DFT results

Compound  Symmetry  Case  Method  Remark  Result  measured
Mg3Sc4Rh  P4/mmm, No. 123  neutral Sc-site vacancy (13-fold site), pure-element reservoirs, 32-atom supercell  r2SCAN+D3(BJ)-ATM  -  defect formation enthalpy ΔHf 2.10 eV  -
Mg6Ga5N  R-3c, No. 167  -  PBEsol  -  near-Fermi-level density of states (DOS, window half-width ≈ 0.4 eV) 0.279 states/eV per atom; VRH shear modulus G 19.98 GPa; Young's modulus (Voigt–Reuss–Hill average) 53.68 GPa; elastic stiffness coefficient c11 79.22 GPa; elastic stiffness coefficient c12 46.67 GPa; elastic stiffness coefficient c13 45.10 GPa  -
La2BiO2  I4/mmm, No. 139  Sc-for-Bi substitution, 1 out of 5  PET-OMat-S (machine-learned potential)  -  substitution energy E_sub 1.84 eV  -
BiSbTe2O7  C2, No. 5  -  HSE06  -  volumetric mass density 6.094 g/cc; nearest-neighbor distance averaged over all atoms 1.955 Å; lattice constant a 8.042 Å; lattice constant b 7.945 Å; c lattice constant 6.048 Å; β angle of the conventional unit cell 100.2 °  -
Ga3AlBAs5  Imm2, No. 44  (100) slab, 3.8 Å slab  PBEsol  -  ionisation energy 5.03 eV  -
AlAsSiS  P3m1  -  rVV10  -  calculated band gap 1.07 eV  -
RhPtCu4  P4/mmm, No. 123  -  PBEsol  -  calculated band gap 0.00 eV  -
Au3Ag4  Immm, No. 71  -  EAM (force field)  -  VRH shear modulus G 34.33 GPa; Young's modulus (Voigt–Reuss–Hill average) 94.58 GPa; isotropic Poisson ratio (VRH) 0.378; longitudinal sound speed in the polycrystalline material 3.474 km s⁻¹; polycrystalline shear wave velocity 1.541 km s⁻¹; θD^el 202.2 K  -
Cd5Hg3Se2Te6  Pmm2, No. 25  Sb-for-Te substitution (site 2 of 4), 1 out of 12  HSE06  doubtful: it includes the strain energy of another functional's geometry  substitution energy E_sub 1.77 eV  -
InGaAl2Sb4  Amm2  neutral Cu interstitial, 32-atom cell, from the pure elements  PBEsol  -  defect formation enthalpy ΔHf 1.42 eV  -
Ga3Al2P2Sb3  R3m  (11-20) surface, 6.2 Å film  r²SCAN  -  ionisation energy 5.24 eV  -
MnCo4Ni4  -  (100)-oriented film, thickness: approx. 11 Å, indexing: ordered cell, substitution: Pt for outermost Ni  HSE06  -  calculated band gap 0.00 eV  -
Mg2Ni10As3P  C2, No. 5  -  r²SCAN  -  calculated band gap 0.00 eV  -
Hf2InTe4  P2/m  Ti substituting for Hf (site 1 of 2), 1 in 8  vdW-DF-C09  -  near-Fermi-level density of states (DOS, window half-width ≈ 0.4 eV) 0.476 states/eV per atom  -
SrFe2O6  P-31m, No. 162  -  HSE06  not the ground state; doubtful  calculated band gap 2.35 eV  -
CaPd4Bi2  P4_2/mnm, No. 136  (100) slab, 12.0 Å slab  HSE06  -  calculated band gap 0.00 eV  -
La3CrAl3Ge2  P-62m, No. 189  (10-10) slab, 12.4 Å slab  HSE06  -  net spin moment 0.43 μB per atom  -
InAl5Sb5As  Pm, No. 6  -  TPSS  doubtful: it includes the strain energy of another functional's geometry  formation energy referenced to the Pm phases of InAl5Sb6 and InAl5As6 10.75 meV/atom  -
CsO3Cl  R3m  S substituting for Cl, 1 in 7  HSE06@PBE  -  calculated largest Eg near the Fermi energy 3.350 eV; calculated energy gap between occupied and unoccupied states 2.803 eV; M_tot per cell 1 μB; largest single-site spin moment (m_max) 0.234 μB  -
CsRbIn2O2  Cm, No. 8  (010) slab, 3.6 Å slab  HSE06  doubtful: the cells may differ in a second way, such as a distortion that only some of them made, so their differences needn't come from the stated change  surface energy 0.16 J m⁻²  -
SrNiF4  -  (010) film, about 7 Å thick (on the ordered crystal's own axes)  BEEF-vdW  not the ground state  electron affinity 4.99 eV  -
TaVO5  Pnma, No. 62  Ru-for-Ta substitution, 1 out of 4  TASK  -  M_tot per cell 3 μB; largest single-site spin moment (m_max) 1.970 μB  -
HfTi2V2N5  I4/mmm  (110) surface, 8.5 Å film  r²SCAN  -  near-Fermi-level density of states (DOS, window half-width ≈ 0.2 eV) 0.516 states/eV per atom  -
K3ScCl6  R-3  Ti substituting for Sc, 1 in 4  HSE06  -  lattice constant a 7.720 Å; c lattice constant 17.98 Å; average bond length at the dopant site (6 nearest neighbors) 2.443 Å; atomic volume change ΔΩ/Ω0 -0.791 %  -
CuGeAsTe  R3m, No. 160  neutral interstitial As, pure-element reservoirs, 28-atom supercell  r2SCAN-L  doubtful: it includes the strain energy of another functional's geometry  defect formation enthalpy ΔHf 1.98 eV  -
WReS4  -  Se-for-S substitution (site 3 of 4) in a sheet, 1 out of 24  HSE06  -  calculated largest Eg near the Fermi energy 0.717 eV; calculated energy gap between occupied and unoccupied states 0.563 eV  -
Ga3N2P  P31m, No. 157  (10-10) slab, 15.3 Å slab  r²SCAN  -  surface energy 0.57 J m⁻²  -
BaPtAl2  R3m, No. 160  -  PBEsol  -  compression modulus 62 GPa  -
Ga4Al4N7As  Cm, No. 8  Si-for-Al substitution (site 1 of 4), 1 out of 8  optB88-vdW  -  near-Fermi-level density of states (DOS, window half-width ≈ 0.4 eV) 0.101 states/eV per atom  -
BaPd2Sb2  P4/nmm  (100) surface, 7.1 Å film  HSE12s  -  work function Φ 3.81 eV  -
Ca2Nb2O7  Fd-3m  Ag substituting for Ca, 1 in 8  DD-RSH-CAM  doubtful  calculated largest Eg near the Fermi energy 2.765 eV  undoped Ca2Nb2O7 (phase not stated): band gap = 4.3 eV (powder)
TaIrO4  C2/m, No. 12  -  MACE-MPA-0 (machine-learned potential)  -  formation energy from the elements -1.87 eV/atom  -